DFT results

According to r2SCAN+rVV10, the band of the antisymmetric Si-O stretch of O bonded to C and Si (mixed with the skeletal bend at Si bonded to C and three O; one mode per cell) at the reacting site after the step O-H* + Si(nPr)(OMe)3 → O-Si(nPr)(OMe)2* + MeOH on α-cristobalite SiO2(101) with a single-silanol density of 4.9 nm⁻² (slab model with a cell area of 1.6 nm²) (remark: the product may have lower forms) has a ⟨d⟩ of the stretching bonds of 1.641 Å, a longitudinal Cartesian force constant between the bonded atoms of 23.6 eV/Å² and a relative contribution of the named vibration to the band of 31 %.
At the PBEsol level, the band of the Si-H stretch of SiH bonded to three Si (one mode per cell) at the reacting site after the step SiH2* → SiH* + H* (bridging neighbouring atoms of two dimers in one row (Si and Ge)) on otherwise pristine 2×1-reconstructed silicon (001) surface (slab model with a cell area of 2.4 nm²) (remark: the product may have lower forms) shows a ⟨d⟩ of the stretching bonds of 1.507 Å.